First-principles data

Si2N2O on Si(001), Si atom (bonded to 1 F at 1.57 Å, 1 O at 1.66 Å and 2 N at 1.69 to 1.74 Å; bonded to the added F; 3.4 Å into the amorphous Si2N2O from the interface) at a Si dangling bond (backed by two N and one O) with added F (charge 0; 3.2 Å into the amorphous Si2N2O from the interface) in a stack | r²SCAN ΔSCF on HSE06 geometries (remark: atoms' shifts narrowly missed their lab check; one small model of the interface; the frozen core made Si's shifts 12% too large in test molecules; includes this model's interface dipole) | Si 2p core-level shift relative to the mean binding energy inside defect-free Si: 3.64 eV
HfO₂/SiO₂ gate stack on Si(001), Si atom (bonded to 1 O at 1.62 Å and 3 Si at 2.32 to 2.35 Å; bonded to the added O; 4.7 Å into the Si from the Si/SiO2 interface at the channel's upper face) at interstitial O (charge 0; 3.5 Å into the Si from the Si/SiO2 interface at the channel's upper face) in a stack | HSE06 ΔSCF (remark: atoms' shifts narrowly missed their lab check; one small model of the interface; the frozen core made Si's shifts 12% too large in test molecules) | Si 2p core-level shift relative to the mean binding energy inside defect-free Si: 0.66 eV
4H-SiC with a nitrided SiO₂ dielectric on its polar faces, Si atom (bonded to 3 O at 1.61 to 1.66 Å and 1 Si at 2.48 Å; 1.3 Å from the defect's centre; 4.0 Å into the amorphous SiO2 from the interface at the C face (000-1) of 4H-SiC) at an O vacancy (charge 0; 4.3 Å into the amorphous SiO2 from the interface at the C face (000-1) of 4H-SiC) in a stack | r²SCAN ΔSCF on HSE06 geometries (remark: atoms' shifts narrowly missed their lab check; one small model of the interface; the frozen core made Si's shifts 12% too large in test molecules) | Si 2p core-level shift relative to the same atom in the defect-free structure: -0.64 eV
bixbyite In2O3 (Ia-3), Si on In's site next to Ti on In's site, charge +2, on the In site with 6 O at 2.13 to 2.23 Å, atom: Si with 4 O at 1.68 to 1.69 Å, part of the defect | PBEsol ΔSCF on r²SCAN geometries (remark: such values missed their lab check; the frozen core may make Si's shifts 10 to 20% too large) | Si 2p XPS chemical shift vs. Si on the In site (q = +1): -0.19 eV
hexagonal BN, boron vacancy complexed with a silicon-for-boron substitution (V_B–Si_B), at the measured lattice, charge 0, atom: Si with 3 N at 1.78 to 1.85 Å and 1 B at 2.00 Å, part of the defect | HSE06 ΔSCF on r²SCAN geometries (remark: such values missed their lab check; the frozen core may make Si's shifts 10 to 20% too large) | Si 2p XPS chemical shift vs. Si on the B site (q = +1): -1.86 eV
orthorhombic Hf0.5Zr0.5O2(100) on amorphous SiO2, Si atom (bonded to 1 H at 1.42 Å and 3 O at 1.61 to 1.66 Å; bonded to the added H; 1.1 Å into the amorphous SiO2 from the interface) at an O vacancy with added 2 H (charge 0; 0.3 Å into the amorphous SiO2 from the interface) in a stack | HSE06 ΔSCF (remark: atoms' shifts narrowly missed their lab check; one small model of the interface; the alloy is an ordered stand-in; atoms move off their sites; the frozen core made Si's shifts 12% too large in test molecules) | E_B − ⟨E_B⟩ for Si 2p (average taken inside the amorphous SiO₂ without the defect): -0.53 eV
HfO₂ with an interfacial layer of SiO₂ on Si₀.₇₅Ge₀.₂₅(001) strained to match silicon, Si atom (bonded to 1 O at 1.68 Å, 1 N at 1.70 Å, 1 Si at 2.31 Å and 1 Ge at 2.33 Å; bonded to the added N; 0.7 Å into the Si0.75Ge0.25 from the Si0.75Ge0.25/SiO2 interface at the channel's upper face) at a Si dangling bond (backed by one Ge, one O and one Si) with added NH2 (charge 0; 0.3 Å into the amorphous SiO2 from the Si0.75Ge0.25/SiO2 interface at the channel's upper face) in a stack | HSE06 ΔSCF (remark: atoms' shifts narrowly missed their lab check; one small model of the interface; the alloy is an ordered stand-in; the frozen core made Si's shifts 12% too large in test molecules) | Si 2p core-level shift relative to the same atom in the defect-free structure: 0.15 eV
SiO2 on Si(001) (model 3), Si atom (bonded to 1 O at 1.64 Å, 1 N at 1.71 Å and 2 Si at 2.29 to 2.34 Å; bonded to the added N; 2.5 Å into the Si from the interface) at a regular Si-Si bond with added NH (charge 0; 1.2 Å into the Si from the interface) in a stack | PBEsol ΔSCF on HSE06 geometries (remark: atoms' shifts narrowly missed their lab check; one small model of the interface; the frozen core made Si's shifts 12% too large in test molecules) | Si 2p core-level shift relative to the same atom in the defect-free structure: 0.43 eV | initial-state contribution to the Si 2p core-level shift relative to the same atom without the defect: 0.20 eV | final-state (screening) contribution to the Si 2p binding energy shift relative to the same atom in the defect-free structure: 0.23 eV
4H-SiC, interstitial cobalt atom (Coᵢ), 4H polytype, charge -1, atom: Si with 4 C at 1.88 to 1.95 Å and 1 Co at 2.22 Å, 2.2 Å from the defect | PBEsol ΔSCF on r²SCAN geometries (remark: such values missed their lab check; the frozen core may make Si's shifts 10 to 20% too large) | Si 2p core-level shift relative to the same site in the perfect crystal: -0.51 eV | Si 2p core-level binding energy shift relative to the average over Si sites in the perfect crystal: -0.49 eV
Al₂O₃ film on (0001)-oriented 4H-SiC, Si atom (bonded to 4 C at 1.87 to 1.94 Å; 3.0 Å from the defect's centre; 3.4 Å into the 4H-SiC from the interface at the Si face (0001) of 4H-SiC) at interstitial H (charge +1; 4.6 Å into the 4H-SiC from the interface at the Si face (0001) of 4H-SiC) in a stack | PBEsol ΔSCF on HSE06 geometries (remark: atoms' shifts narrowly missed their lab check; one small model of the interface; the frozen core made Si's shifts 12% too large in test molecules) | Si 2p core-level shift relative to the same atom in the defect-free structure: 0.80 eV | initial-state contribution to the Si 2p core-level shift relative to the same atom without the defect: 0.80 eV | final-state (screening) contribution to the Si 2p binding energy shift relative to the same atom in the defect-free structure: 0.00 eV